| Crystal | Symmetry | Theory | Result |
|---|---|---|---|
| Ba2YV2F11 | P32 | r2SCAN+U | mean Bader basin volume (Ba) 23.8 Å³; mean Bader basin volume (Y) 12.3 Å³; mean Bader basin volume (V) 10.7 Å³; mean Bader basin volume (F) 14.2 Å³ |
| monoclinic ordered CoTe<sub>1.5</sub>Se<sub>0.5</sub> | C2/m | r2SCAN+rVV10 | mean Bader basin volume (Co) 11.6 Å³; mean Bader basin volume (Te) 27.1 Å³; mean Bader basin volume (Se) 23.8 Å³ |
| hexagonal TiPdGe | P6<sub>3</sub>mc | r2SCAN meta-GGA | mean Bader basin volume (Ti) 10.8 Å³; mean Bader basin volume (Pd) 19.5 Å³; mean Bader basin volume (Ge) 17.4 Å³ |
| rhombohedral K<sub>2</sub>CdSnCl<sub>6</sub> | R3 | r2SCAN+rVV10 | mean Bader basin volume (K) 22.9 Å³; mean Bader basin volume (Cd) 15.9 Å³; mean Bader basin volume (Sn) 21.6 Å³; mean Bader basin volume (Cl) 34.1 Å³ |
| C25H31O2Rh | P1 | r2SCAN+rVV10 | mean Bader basin volume (Rh) 16.1 Å³; mean Bader basin volume (H) 6.8 Å³; mean Bader basin volume (C) 9.1 Å³; mean Bader basin volume (O) 14.9 Å³ |
| Cs2Li14Pb3O14 | Immm | r2SCAN meta-GGA | mean Bader basin volume (Cs) 30.8 Å³; mean Bader basin volume (Li) 3.0 Å³; mean Bader basin volume (Pb) 14.0 Å³; mean Bader basin volume (O) 16.7 Å³ |
| Y3Pd2Ag | P4/mmm | r2SCAN meta-GGA | mean Bader basin volume (Y) 16.1 Å³; mean Bader basin volume (Pd) 28.1 Å³; mean Bader basin volume (Ag) 29.0 Å³ |
| cubic MgRhPtIn | F-43m | r2SCAN meta-GGA | mean Bader basin volume (Mg) 5.2 Å³; mean Bader basin volume (Rh) 20.2 Å³; mean Bader basin volume (Pt) 23.7 Å³; mean Bader basin volume (In) 15.0 Å³ |
| triclinic CrVI<sub>4</sub> | P-1 | r2SCAN+U+rVV10 | mean Bader basin volume (Cr) 13.7 Å³; mean Bader basin volume (V) 13.3 Å³; mean Bader basin volume (I) 42.7 Å³ |
| LaMgBi2 | P4/nmm | r2SCAN+rVV10 | mean Bader basin volume (La) 25.5 Å³; mean Bader basin volume (Mg) 8.4 Å³; mean Bader basin volume (Bi) 42.6 Å³ |
| orthorhombic SrCaCuGe<sub>2</sub>Si | Fmmm | r2SCAN meta-GGA | mean Bader basin volume (Sr) 19.1 Å³; mean Bader basin volume (Ca) 14.8 Å³; mean Bader basin volume (Cu) 20.2 Å³; mean Bader basin volume (Ge) 27.1 Å³; mean Bader basin volume (Si) 25.2 Å³ |
| monoclinic Ag<sub>2</sub>AuAl | C2/m | r2SCAN meta-GGA | mean Bader basin volume (Ag) 17.4 Å³; mean Bader basin volume (Au) 22.6 Å³; mean Bader basin volume (Al) 8.9 Å³ |
| monoclinic Cs<sub>2</sub>K<sub>2</sub>IrO<sub>4</sub> | C2/m | r2SCAN meta-GGA | mean Bader basin volume (Cs) 33.8 Å³; mean Bader basin volume (K) 20.5 Å³; mean Bader basin volume (Ir) 21.6 Å³; mean Bader basin volume (O) 16.3 Å³ |
| VP2 | C2/m | r2SCAN meta-GGA | mean Bader basin volume (V) 8.7 Å³; mean Bader basin volume (P) 16.1 Å³ |
| monoclinic Na<sub>2</sub>WCl<sub>6</sub> | P2<sub>1</sub>/c | r2SCAN+U+rVV10 | mean Bader basin volume (Na) 9.4 Å³; mean Bader basin volume (W) 12.9 Å³; mean Bader basin volume (Cl) 29.9 Å³ |
| monoclinic YAgSnTe<sub>3</sub> | P2<sub>1</sub>/m | r2SCAN+rVV10 | mean Bader basin volume (Ag) 20.5 Å³; mean Bader basin volume (Y) 16.3 Å³; mean Bader basin volume (Sn) 25.6 Å³; mean Bader basin volume (Te) 39.2 Å³ |
| ScPt2Sn | Pmmn | r2SCAN meta-GGA | mean Bader basin volume (Sc) 9.9 Å³; mean Bader basin volume (Pt) 21.6 Å³; mean Bader basin volume (Sn) 17.1 Å³ |
| hexagonal YZn<sub>3</sub>Sb<sub>3</sub> | P6<sub>3</sub>/mmc | r2SCAN+rVV10 | mean Bader basin volume (Y) 17.1 Å³; mean Bader basin volume (Zn) 18.1 Å³; mean Bader basin volume (Sb) 36.5 Å³ |
| orthorhombic Mg<sub>5</sub>TiO<sub>4</sub>(BO<sub>3</sub>)<sub>2</sub> | Pmc2<sub>1</sub> | r2SCAN meta-GGA | mean Bader basin volume (Mg) 4.6 Å³; mean Bader basin volume (Ti) 7.0 Å³; mean Bader basin volume (B) 1.6 Å³; mean Bader basin volume (O) 13.9 Å³ |
| monoclinic Zn(BF<sub>4</sub>)<sub>2</sub> | C2/m | r2SCAN+rVV10 | mean Bader basin volume (Zn) 9.2 Å³; mean Bader basin volume (B) 1.0 Å³; mean Bader basin volume (F) 13.9 Å³ |
| AuCa₄N₂ | Cmcm | r2SCAN meta-GGA | mean Bader basin volume (Ca) 14.4 Å³; mean Bader basin volume (Au) 39.7 Å³; mean Bader basin volume (N) 22.2 Å³ |
| orthorhombic Lu<sub>4</sub>Ni<sub>13</sub>C<sub>4</sub> | Cmmm | r2SCAN meta-GGA | mean Bader basin volume (Lu) 13.7 Å³; mean Bader basin volume (Ni) 12.9 Å³; mean Bader basin volume (C) 9.2 Å³ |
| monoclinic ZnPdBr<sub>6</sub> | C2/m | r2SCAN+rVV10 | mean Bader basin volume (Zn) 11.4 Å³; mean Bader basin volume (Pd) 14.1 Å³; mean Bader basin volume (Br) 34.4 Å³ |
| orthorhombic ScTa<sub>2</sub>Ru<sub>2</sub> | Cmcm | r2SCAN meta-GGA | mean Bader basin volume (Sc) 9.9 Å³; mean Bader basin volume (Ta) 15.9 Å³; mean Bader basin volume (Ru) 20.2 Å³ |